Calculated properties

We ran transition-state theory on ωB97M-V//r²SCAN+rVV10 on the reaction HfCl4 → HfCl3* + Cl* at a full inhibitor layer of CF3C2H4SH (bound by CF3C2H4SH + OH* → C3H4SF3* + H2O; 3.3 per nm²) on a-HfO₂ with a surface OH coverage of 6.7 per nm² (in-plane cell area 1.19 nm², pressure of the gas 10 Pa) (remark: not checked against measurements; from a constrained structure, not a true saddle; one patch of a glass that a learned potential made; the top may be a constrained point on the way into the layer; with estimated vibrations) and found that its log10 of the rate constant from the adsorbed state in s⁻¹ at 250 °C is 5.6.